rutile TiO2 (space group P42/mnm, #136), Mg substitutional on Ti, charge -1, spin 1/2, about Cs symmetry, nucleus: Ti with 6 O at 1.85 to 2.10 Å, 2.1 Å from the atom with the most spin by HSE06 (remark: this charge is never the stable one) → ⁴⁷Ti principal hyperfine coupling constant (smallest in magnitude) 2.77 MHz, ⁴⁷Ti hyperfine matrix eigenvalue with the second-largest absolute value 3.20 MHz, principal value of A(⁴⁷Ti) with the largest magnitude 3.49 MHz, core spin-polarisation contribution to the ⁴⁷Ti Fermi contact term -1.14 MHz